Pca2₁ Hf0.5Zr0.5O2 with 3.12% Ba on cation sites, compensated by vacancies on 1.56% of O sites, biaxially strained (0%) (001) film, single Zr16Hf15BaO63 SQS, coherent polarization reversal, O-crossing path through Pbcm (cation planes traversed) / HSE06 on r²SCAN+rVV10 geometries (remark: not checked against measurements) / switching barrier E_b 174.2 meV per formula unit